Computed values

| crystal | space group | system | theory | remark | Seebeck coefficient at 600 K (doping 1e+18 per cm³) [μV/K] | Seebeck coefficient at 600 K (doping 1e+19 per cm³) [μV/K] | Seebeck coefficient at 600 K (doping 1e+20 per cm³) [μV/K] | Seebeck coefficient at 600 K (doping 1e+21 per cm³) [μV/K] |
|---|---|---|---|---|---|---|---|---|
| cubic Rb2TeI6 | - | n-type conduction | r2SCAN+SOC | - | -541 | -344 | -162 | -38 |
| Li2CuAs | P6_3/mmc | holes | r2SCAN+SOC | The undoped crystal's own electrons and holes change the coefficient by 10 μV/K or more up to 10²¹ per cm³ at 300 K, up to 10²¹ at 600 K and up to 10²¹ at 900 K, and the second set's often at heavier doping and lower temperature too. Those values hang on the overlap, and on giving electrons and holes the same relaxation time. r2SCAN can close a real gap. HSE06 gives these bands no gap | 35 | 35 | 36 | 26 |
| Sr3Al2WO9 | P-3m1 | holes | r2SCAN+SOC | - | 760 | 562 | 369 | 203 |
| MgP2 | Cmce | holes | r2SCAN+SOC | The undoped crystal's own electrons and holes change the coefficient by 10 μV/K or more up to 10¹⁸ per cm³ at 900 K, and the second set's often at heavier doping and lower temperature too. Those values hang on the gap, and on giving electrons and holes the same relaxation time. r2SCAN usually makes a gap too narrow. HSE06 gives these bands a gap of 1.31 eV | 573 | 376 | 191 | 80 |
| LiErS2 | R-3m | electrons | HSE06 hybrid DFT | - | -599 | -402 | -211 | -69 |
| C2H6Ag2N12 | C2/c | electrons | HSE06+SOC | The electrons are so heavy that they may hop rather than move in bands, which the calculation assumes | -770 | -572 | -372 | -165 |
| Bi6TeO12 | R-3 | holes | HSE06+SOC | - | 732 | 534 | 337 | 152 |
| K2Al2O3F2 | C2/m | holes | HSE06+SOC | - | 731 | 532 | 334 | 138 |